Sr2NiAgSi6 (strontium nickel silver silicide) in Amm2 / MACE-MPA-0 (machine-learned potential) / bulk elastic modulus: 78 GPa
Ca-Y-Cu compound CaYCu4 in F-43m / GGA-PBEsol / bulk elastic modulus: 87 GPa
Hf2TiC3 (hafnium titanium carbide) in I4/mmm / GGA-PBEsol / bulk elastic modulus: 249 GPa
Ti-Rh-Mn-Co compound Ti3RhMnCo in I4/mmm / MACE-MPA-0 (machine-learned potential) / bulk elastic modulus: 168 GPa
ScPdAs (scandium palladium arsenide) in F-43m / GGA-PBEsol / bulk elastic modulus: 121 GPa
Lu2Ni2Te (lutetium nickel telluride) in P-6m2 / PET-OMat-S (machine-learned potential) / bulk elastic modulus: 85 GPa
Sc-Pt-Co-In compound ScPtCoIn in F-43m / GGA-PBEsol / bulk elastic modulus: 150 GPa
ordered Mg0.2Cd0.2Zn0.6O in Imm2 / GGA-PBEsol / bulk elastic modulus: 131 GPa